At the r2SCAN+rVV10 level, monoclinic At₄CaLi₂ [C2/m, no. 12] shows a m*_DOS (electrons) of 0.42 m_e, an electron effective density of states (Nc) at 300 K of 6.7e+18 cm⁻³, an energy distance from the lowest conduction band to the next of 0.22 eV, a valence-band hole effective mass of 1.3 m_e, a hole density-of-states effective mass of 1.5 m_e and a valence band effective density of states N_v at 300 K of 4.8e+19 cm⁻³.
According to r2SCAN+U, monoclinic BaF₅Mn [C2/c, no. 15] has a m*_DOS (electrons) of 17 m_e, an electron effective density of states (Nc) at 300 K of 1.8e+21 cm⁻³, an energy offset of the next same-spin conduction band of 1.72 eV, a valence-band hole effective mass of 3.3 m_e, a hole density-of-states effective mass of 13 m_e and a valence band effective density of states N_v at 300 K of 1.1e+21 cm⁻³.
At the r2SCAN+rVV10 level, KAuSe5 [Ibam] shows a m*_DOS (electrons) of 2.0 m_e, an electron effective density of states (Nc) at 300 K of 6.9e+19 cm⁻³, an energy distance from the lowest conduction band to the next of 0.09 eV, a valence-band hole effective mass of 2.1 m_e, a hole density-of-states effective mass of 3.0 m_e and a valence band effective density of states N_v at 300 K of 1.3e+20 cm⁻³.
According to DFT-r2SCAN, TlZrS2F [P21/m] has a m*_DOS (electrons) of 2.0 m_e, an electron effective density of states (Nc) at 300 K of 7e+19 cm⁻³, an energy distance from the lowest conduction band to the next of 0.27 eV, a valence-band hole effective mass of 0.66 m_e, a hole density-of-states effective mass of 1.3 m_e and a valence band effective density of states N_v at 300 K of 3.5e+19 cm⁻³.
At the DFT-r2SCAN level, tetragonal NpO₈Pa₂Pb [I4̄m2, no. 119] shows a m*_DOS (electrons) of 2.6 m_e, an electron effective density of states (Nc) at 300 K of 1.1e+20 cm⁻³, an energy offset of the next same-spin conduction band of 0.11 eV, an opposite-spin CB edge relative to the overall CB minimum of 0.48 eV, a valence-band hole effective mass of 1.5 m_e and a hole density-of-states effective mass of 2.3 m_e.
According to r2SCAN+rVV10, orthorhombic Br₄InNaSr [Imma, no. 74] has a m*_DOS (electrons) of 1.3 m_e, an electron effective density of states (Nc) at 300 K of 3.7e+19 cm⁻³, an energy distance from the lowest conduction band to the next of 0.26 eV, a valence-band hole effective mass of 1.2 m_e, a hole density-of-states effective mass of 5.5 m_e and a valence band effective density of states N_v at 300 K of 3.3e+20 cm⁻³.
At the DFT-r2SCAN level, orthorhombic La(CO₃)(OH) [P2₁2₁2₁, no. 19] shows a m*_DOS (electrons) of 8.1 m_e, an electron effective density of states (Nc) at 300 K of 5.8e+20 cm⁻³, an energy distance from the lowest conduction band to the next of 0.00 eV, a valence-band hole effective mass of 4.8 m_e, a hole density-of-states effective mass of 7.6 m_e and a valence band effective density of states N_v at 300 K of 5.3e+20 cm⁻³.
According to r2SCAN+rVV10, tetragonal Se₂Si [I4̄2d, no. 122] has a m*_DOS (electrons) of 1.4 m_e, an electron effective density of states (Nc) at 300 K of 4.2e+19 cm⁻³, an energy distance from the lowest conduction band to the next of 0.00 eV, a valence-band hole effective mass of 1.1 m_e, a hole density-of-states effective mass of 2.9 m_e and a valence band effective density of states N_v at 300 K of 1.2e+20 cm⁻³.
According to DFT-r2SCAN, cubic IrPS [P2₁3, no. 198] has a m*_DOS (electrons) of 0.57 m_e, an electron effective density of states (Nc) at 300 K of 1.1e+19 cm⁻³, an energy distance from the lowest conduction band to the next of 0.70 eV, a valence-band hole effective mass of 0.66 m_e, a hole density-of-states effective mass of 3.3 m_e and a valence band effective density of states N_v at 300 K of 1.5e+20 cm⁻³.
At the r2SCAN+rVV10 level, monoclinic Cl₆RbSb [C2/c, no. 15] shows a m*_DOS (electrons) of 2.2 m_e, an electron effective density of states (Nc) at 300 K of 8.2e+19 cm⁻³, an energy distance from the lowest conduction band to the next of 0.04 eV, a valence-band hole effective mass of 6.7 m_e, a hole density-of-states effective mass of 9.6 m_e and a valence band effective density of states N_v at 300 K of 7.5e+20 cm⁻³.
According to DFT-r2SCAN, trigonal O₆SrTeTi [P3̄1c, no. 163] has a m*_DOS (electrons) of 2.2 m_e, an electron effective density of states (Nc) at 300 K of 8.3e+19 cm⁻³, an energy distance from the lowest conduction band to the next of 0.00 eV, a valence-band hole effective mass of 5.5 m_e, a hole density-of-states effective mass of 8.8 m_e and a valence band effective density of states N_v at 300 K of 6.5e+20 cm⁻³.
At the r2SCAN+U level, triclinic GeNi₂O₆Sc [P1, no. 1] shows a m*_DOS (electrons) of 7.0 m_e, an electron effective density of states (Nc) at 300 K of 4.6e+20 cm⁻³, an energy offset of the next same-spin conduction band of 1.74 eV, a valence-band hole effective mass of 8.4 m_e, a hole density-of-states effective mass of 7.9 m_e and a valence band effective density of states N_v at 300 K of 5.6e+20 cm⁻³.
At the DFT-r2SCAN level, Ba2PtPuO6 [C2/m] shows a m*_DOS (electrons) of 3.6 m_e, an electron effective density of states (Nc) at 300 K of 1.7e+20 cm⁻³, an energy offset of the next same-spin conduction band of 0.04 eV, an opposite-spin CB edge relative to the overall CB minimum of 1.08 eV, a valence-band hole effective mass of 0.78 m_e and a hole density-of-states effective mass of 1.5 m_e.
According to DFT-r2SCAN, CsZr2(PO4)3 [R-3c] has a m*_DOS (electrons) of 6.0 m_e, an electron effective density of states (Nc) at 300 K of 3.7e+20 cm⁻³, an energy distance from the lowest conduction band to the next of 0.00 eV, a valence-band hole effective mass of 8.0 m_e, a hole density-of-states effective mass of 6.6 m_e and a valence band effective density of states N_v at 300 K of 4.2e+20 cm⁻³.
At the r2SCAN+U+rVV10 level, triclinic V(C₄O₄)(OH)·3H₂O [P1̄, no. 2] shows a m*_DOS (electrons) of 15 m_e, an electron effective density of states (Nc) at 300 K of 1.5e+21 cm⁻³, an energy offset of the next same-spin conduction band of 0.02 eV, an opposite-spin CB edge relative to the overall CB minimum of 0.88 eV, a valence-band hole effective mass of 5.2 m_e and a hole density-of-states effective mass of 5.6 m_e.
At the DFT-r2SCAN level, azurite Cu₃(CO₃)₂(OH)₂ shows a m*_DOS (electrons) of 7.5 m_e, an electron effective density of states (Nc) at 300 K of 5.2e+20 cm⁻³, an energy offset of the next same-spin conduction band of 0.00 eV, an opposite-spin CB edge relative to the overall CB minimum of 0.15 eV, a valence-band hole effective mass of 9.7 m_e and a hole density-of-states effective mass of 10 m_e.
According to DFT-r2SCAN, HfTiO4 [P1] has a m*_DOS (electrons) of 9.5 m_e, an electron effective density of states (Nc) at 300 K of 7.3e+20 cm⁻³, an energy distance from the lowest conduction band to the next of 0.09 eV, a valence-band hole effective mass of 4.6 m_e, a hole density-of-states effective mass of 4.9 m_e and a valence band effective density of states N_v at 300 K of 2.7e+20 cm⁻³.
At the DFT-r2SCAN level, tetragonal AlHg₂LiS₄ [I4̄, no. 82] shows a m*_DOS (electrons) of 0.26 m_e, an electron effective density of states (Nc) at 300 K of 3.2e+18 cm⁻³, an energy distance from the lowest conduction band to the next of 1.55 eV, a valence-band hole effective mass of 1.4 m_e, a hole density-of-states effective mass of 2.8 m_e and a valence band effective density of states N_v at 300 K of 1.2e+20 cm⁻³.
According to DFT-r2SCAN, Ba2MgH6 [P-3m1] has a m*_DOS (electrons) of 0.84 m_e, an electron effective density of states (Nc) at 300 K of 1.9e+19 cm⁻³, an energy distance from the lowest conduction band to the next of 0.92 eV, a valence-band hole effective mass of 1.0 m_e, a hole density-of-states effective mass of 4.0 m_e and a valence band effective density of states N_v at 300 K of 2e+20 cm⁻³.
At the r2SCAN+U level, monoclinic CrLi₄NbO₆ [C2, no. 5] shows a m*_DOS (electrons) of 2.7 m_e, an electron effective density of states (Nc) at 300 K of 1.1e+20 cm⁻³, an energy offset of the next same-spin conduction band of 0.14 eV, a valence-band hole effective mass of 44 m_e, a hole density-of-states effective mass of 27 m_e and a valence band effective density of states N_v at 300 K of 3.5e+21 cm⁻³.
According to DFT-r2SCAN, CsScSnF6 [P3] has a m*_DOS (electrons) of 1.7 m_e, an electron effective density of states (Nc) at 300 K of 5.5e+19 cm⁻³, an energy distance from the lowest conduction band to the next of 0.42 eV, a valence-band hole effective mass of 4.3 m_e, a hole density-of-states effective mass of 8.2 m_e and a valence band effective density of states N_v at 300 K of 5.8e+20 cm⁻³.
At the DFT-r2SCAN level, monoclinic Cr₄Ga₆Se₁₅ [Cm, no. 8] shows a m*_DOS (electrons) of 7.0 m_e, an electron effective density of states (Nc) at 300 K of 4.7e+20 cm⁻³, an energy offset of the next same-spin conduction band of 0.25 eV, an opposite-spin CB edge relative to the overall CB minimum of 0.90 eV, a valence-band hole effective mass of 2.0 m_e and a hole density-of-states effective mass of 1.4 m_e.
At the DFT-r2SCAN level, tetragonal CdF₁₀Sr₄ [I4/m, no. 87] shows a m*_DOS (electrons) of 0.66 m_e, an electron effective density of states (Nc) at 300 K of 1.3e+19 cm⁻³, an energy distance from the lowest conduction band to the next of 2.66 eV, a valence-band hole effective mass of 8.0 m_e, a hole density-of-states effective mass of 17 m_e and a valence band effective density of states N_v at 300 K of 1.7e+21 cm⁻³.
According to DFT-r2SCAN, monoclinic Br₅ClLi₆ [C2/m, no. 12] has a m*_DOS (electrons) of 0.39 m_e, an electron effective density of states (Nc) at 300 K of 6e+18 cm⁻³, an energy distance from the lowest conduction band to the next of 0.47 eV, a valence-band hole effective mass of 1.7 m_e, a hole density-of-states effective mass of 5.6 m_e and a valence band effective density of states N_v at 300 K of 3.3e+20 cm⁻³.
At the r2SCAN+U level, monoclinic BrFeO₇Te₃ [P2₁/c, no. 14] shows a m*_DOS (electrons) of 17 m_e, an electron effective density of states (Nc) at 300 K of 1.7e+21 cm⁻³, an energy offset of the next same-spin conduction band of 0.00 eV, a valence-band hole effective mass of 2.2 m_e, a hole density-of-states effective mass of 2.8 m_e and a valence band effective density of states N_v at 300 K of 1.2e+20 cm⁻³.
At the r2SCAN+rVV10 level, Ba2LaAg5Se6 [C2/m] shows a m*_DOS (electrons) of 1.1 m_e, an electron effective density of states (Nc) at 300 K of 2.9e+19 cm⁻³, an energy distance from the lowest conduction band to the next of 0.51 eV, a valence-band hole effective mass of 0.87 m_e, a hole density-of-states effective mass of 0.98 m_e and a valence band effective density of states N_v at 300 K of 2.4e+19 cm⁻³.
According to DFT-r2SCAN, Ba2BeH6 [P-3m1] has a m*_DOS (electrons) of 0.83 m_e, an electron effective density of states (Nc) at 300 K of 1.9e+19 cm⁻³, an energy distance from the lowest conduction band to the next of 1.43 eV, a valence-band hole effective mass of 0.62 m_e, a hole density-of-states effective mass of 2.5 m_e and a valence band effective density of states N_v at 300 K of 1e+20 cm⁻³.
At the DFT-r2SCAN level, tetragonal AmCuO₆Ra₂ [I4/mmm, no. 139] shows a m*_DOS (electrons) of 7.6 m_e, an electron effective density of states (Nc) at 300 K of 5.2e+20 cm⁻³, an energy offset of the next same-spin conduction band of 0.44 eV, a valence-band hole effective mass of 8.8 m_e, a hole density-of-states effective mass of 10 m_e and a valence band effective density of states N_v at 300 K of 8e+20 cm⁻³.
At the DFT-r2SCAN level, orthorhombic AgBiF₂O [Cmcm, no. 63] shows a m*_DOS (electrons) of 0.60 m_e, an electron effective density of states (Nc) at 300 K of 1.2e+19 cm⁻³, an energy distance from the lowest conduction band to the next of 1.34 eV, a valence-band hole effective mass of 2.5 m_e, a hole density-of-states effective mass of 5.2 m_e and a valence band effective density of states N_v at 300 K of 2.9e+20 cm⁻³.
At the DFT-r2SCAN level, hexagonal Al₅C₃N [P6₃/mmc, no. 194] shows a m*_DOS (electrons) of 0.84 m_e, an electron effective density of states (Nc) at 300 K of 1.9e+19 cm⁻³, an energy distance from the lowest conduction band to the next of 0.08 eV, a valence-band hole effective mass of 1.8 m_e, a hole density-of-states effective mass of 3.1 m_e and a valence band effective density of states N_v at 300 K of 1.4e+20 cm⁻³.
At the DFT-r2SCAN level, Sr2CuNpS5 [Cmc21] shows a m*_DOS (electrons) of 7.2 m_e, an electron effective density of states (Nc) at 300 K of 4.8e+20 cm⁻³, an energy offset of the next same-spin conduction band of 0.23 eV, a valence-band hole effective mass of 2.6 m_e, a hole density-of-states effective mass of 4.3 m_e and a valence band effective density of states N_v at 300 K of 2.2e+20 cm⁻³.
According to r2SCAN+rVV10, KPb2YBr8 [P2/m] has a m*_DOS (electrons) of 1.1 m_e, an electron effective density of states (Nc) at 300 K of 3.1e+19 cm⁻³, an energy distance from the lowest conduction band to the next of 0.13 eV, a valence-band hole effective mass of 1.6 m_e, a hole density-of-states effective mass of 2.5 m_e and a valence band effective density of states N_v at 300 K of 9.7e+19 cm⁻³.